compound & space group & case & method & remark & result \\
\hline
wurtzite GaN with Lu on 16.7% of the cation sites & - & (0001) film at -2% biaxial strain, one quasi-random Ga40Lu8N48 cell & PBEsol & not checked against measurements & cell length a 3.203 Å; c-axis lattice parameter 5.319 Å \\
aqueous cleavage of the Si-O bond of Si(OH)-O at a corner of the prism Si6O9, on the edge between its two triangles, whose other corners bear H (a cluster model of SiO2) by acid hydrolysis with H3O⁺ & - & 3 additional explicit H₂O, etchant at 1 mol L⁻¹, associative reaction path & LC-ωPBE-D3(BJ)/SMD//B3LYP-D4 & this method missed its lab check; probably too high, as the hydronium must stay beside the bond & G$_{rel}$ of the reactant complex (RC) at 25 °C, with the infinitely separated reactants set to zero 34.3 kJ/mol; ΔG$_{TS1}$ relative to the sum of the isolated reactants (Si–O bond making, T = 25 °C) 81.4 kJ/mol; ΔG of the first intermediate (adduct) vs. separated reactants at 25 °C 79.5 kJ/mol; Gibbs free energy of the second transition state (H transfer) relative to the separated reactants at 25 °C 96.7 kJ/mol; Gibbs free energy of the second intermediate (adduct) relative to the separated reactants at 25 °C 97.3 kJ/mol; Gibbs free energy change from the separated reactants to the product complex at 25 °C 46.5 kJ/mol \\
amorphous In-Ga-Zn-O (In:Ga:Zn = 2:3:1) & - & O atom (bonded to 2 Ga; 3.45 Å from the defect) at an O vacancy holding one H (charge -1; as H on metal; the missing O was bonded to 1 In, 2 Ga and 1 Zn; nearest metals Zn at 1.5 Å, Ga at 1.8 Å, Ga at 2.1 Å, Zn at 2.6 Å and In at 3.6 Å) & HSE06 on r²SCAN geometries & such values missed their lab check; a learned potential made the glass; metals trap two of the electrons, and in HSE06 such forms are almost never as stable as charge +1 & ¹⁷O quadrupole coupling C_Q (eQV_zz/h) -5.33 MHz \\
wurtzite-type AlN with boron substituted on 16.7% and yttrium on 16.7% of the cation sites & - & fully relaxed, single Al$_{32}$B$_8$Y$_8$N$_{48}$ SQS, single domain & LDA & the same calculation in r2SCAN+rVV10 missed its lab check & piezoelectric strain coefficient d$_{33}$ 11.3 pm/V; piezoelectric strain coefficient d$_{31}$ -5.1 pm/V; piezoelectric strain coefficient d$_{15}$ -4.2 pm/V; film piezoelectric modulus d33,f under substrate clamping, along c 7.17 pm/V \\
CH$_3$NH$_2$ on the (111) surface of iridium & - & - & detailed balance with unit sticking on r²SCAN+rVV10//rev-vdW-DF2 & the same calculation in rev-vdW-DF2 missed its lab check on binding energies & base-10 logarithm of the desorption rate constant in s⁻¹ at 200 °C -0.5; base-10 logarithm of the desorption rate constant in s⁻¹ at 300 °C 2.5; base-10 logarithm of the desorption rate constant in s⁻¹ at 400 °C 4.6 \\
Si at the fcc Cu Σ5 (310)[001] symmetric tilt GB & - & one impurity atom per 0.81 nm² & PBEsol & the same calculation in r2SCAN missed its lab check & impurity segregation energy from substitutional solution in bulk copper, energetically most favourable site (negative if bound) -0.34 eV \\
Ni2Si & Pnma & F trapped at a vacancy of Ni, the lowest of the inequivalent Ni sites & r²SCAN+rVV10 on rescaled r²SCAN geometries & not checked against measurements & log10 of the vacancy concentration per host atom required to trap 50% of the F at 100 °C -27.5; log10 of the vacancy concentration per host atom required to trap 50% of the F at 400 °C -15.4; log10 of the vacancy concentration per host atom required to trap 50% of the F at 800 °C -9.8 \\
perovskite (SrTiO$_3$)_8 containing 4 substitutional Ba at Sr positions & - & one quasi-random cell, (001) film clamped to the lattice of LaNiO3, space group P42mc, pseudocubic axes a ≤ b & PBEsol & not checked against measurements; functionals give different forms of the perovskite cell; for one orientation of the dopants; omits the quantum motion that keeps real SrTiO3 non-polar; includes local shifts around the defects & average polar displacement of Ti along a 0.000 Å; mean polar off-centring of titanium along the b axis 0.000 Å; mean polar displacement Δ_Ti along c 0.308 Å \\
amorphous Si$_3$N$_4$ with 4.3×10¹⁴ cm⁻² NH$_2$ and 4.3×10¹⁴ cm⁻² NH & - & dimethylbis(methylcyclopentadienyl)hafnium adsorbed on a full inhibitor layer of acetic acid (bound by AcOH + NH2* → C2H3O2* + NH3; 4.3 per nm²), supercell area of 1.16 nm² & r²SCAN+rVV10 & one patch of a glass that a learned potential made; the slab has a lower form & d$_{min}$(H_molecule–O_inhibitor) 2.40 Å; Hf height of the precursor above the pristine layer's top heavy atom 2.1 Å; net Bader charge of the adsorbed molecule 0.02 e \\
gas-phase protolysis Ru(C2H5)Cp(CO)2 + HCl → Ru(C2H5)Cl(CO)2 + CpH & - & - & ωB97M-V//ωB97X-D3(BJ) (ωB97X-V for some structures) & - & κ$_{Eck}$ at 100 °C for the highest-lying TS 1; κ$_{Eck}$ at 200 °C for the highest-lying TS 1; κ$_{Eck}$ at 300 °C for the highest-lying TS 1; κ$_{Eck}$ at 400 °C for the highest-lying TS 1 \\
clean Rh(111) & - & N atom (in C8H24N4Ta; bonded to 2 C and Ta; N-C 1.44 to 1.46 Å, N-Ta 2.04 Å) of reacted Ta(NMe2)5 (split into C8H24N4Ta (on Rh) and C2H6N (on Rh)), 1.01 nm⁻² coverage & r²SCAN ΔSCF on r²SCAN+rVV10 geometries & not checked against measurements; other products may be lower & ΔBE(N 1s) vs. the mean BE of inequivalent N atoms bonded to 2 C and Ta in Ta(NMe2)5(g), after adding the work function Φ of the adsorbate-free surface 0.21 eV; initial-state part of the N 1s shift (relative to N bonded to 2 C and Ta in gaseous Ta(NMe2)5, the mean over its unlike such atoms, after adding the adsorbate-free surface's work function) 2.19 eV; final-state (screening) part of the N 1s shift (relative to N bonded to 2 C and Ta in gaseous Ta(NMe2)5, the mean over its unlike such atoms, after adding the adsorbate-free surface's work function) -1.98 eV \\
aqueous-phase Si–H hydrolysis of SiH$_2$F-H by H2O & - & microsolvated by 3 additional waters, in pure water, associative channel & ωB97M-V/SMD//B3LYP-D4 & this method missed its lab check & gas-phase electronic energy component of the Gibbs free energy of activation at 25 °C 63.2 kJ/mol; solvation part of ΔG$_{act}$ (continuum model, T = 25 °C) -20.9 kJ/mol; ZPE contribution to ΔG‡ at 25 °C -3.4 kJ/mol; thermal enthalpy part of the Gibbs energy barrier at 25 °C -1.2 kJ/mol; entropic barrier −TΔS‡ at 25 °C 35.9 kJ/mol \\
the gas-phase dissociative electron attachment e⁻ + Ta(NH2)5 → Ta(NH2)4⁻ + NH2 & - & - & ωB97M-V//ωB97X-D3(BJ) & not checked against measurements & thermochemical onset at 0 K 3.79 eV \\
fluorinated bixbyite In2O3(111), with 3.4 bridging F per nm² & - & surface In atom (bonded to 3 O and 3 F; 1.5 Å below the surface's top heavy atom) & HSE06 ΔSCF on r²SCAN+rVV10 geometries & its lab check passed, but had no case like this; its calibration, in a metal, may not carry over & In 3d5/2 photoelectron peak position on a vacuum-referenced binding-energy scale calibrated with one experimental line 450.81 eV \\
intermediate minimum on the potential energy surface for the gas-phase ligand exchange Co(CH$_2$CHCH$_2$)(CO)$_3$ + AlH$_3$ → CoH(CO)$_3$ + AlH$_2$(CH$_2$CHCH$_2$) & - & singlet, both breaking and forming bonds present, off the reaction path & ωB97X-V & - & Co···Al separation in the additional bonding contact between the reactants 2.50 Å; MBO(Co–Al) for the additional bond between reactants 1 and 2 0.46; sum of Hirshfeld charges on the atoms of the first reactant 0.11 e \\
an α-In2Se3-type monolayer of In2S3 & - & at +1% biaxial strain, uniform polarization reversal at fixed lattice, starting with the fourfold metal below and sixfold above, s is the path length over all atoms & r²SCAN+rVV10 & not checked against measurements & height of the middle anion above the metals' mean at s = 0.3 Å 0.38 Å; height of the middle anion above the metals' mean at s = 0.6 Å 0.36 Å; height of the middle anion above the metals' mean at s = 0.91 Å 0.32 Å; height of the middle anion above the metals' mean at s = 1.24 Å 0.26 Å; height of the middle anion above the metals' mean at s = 1.52 Å 0.20 Å; height of the middle anion above the metals' mean at s = 1.83 Å 0.14 Å \\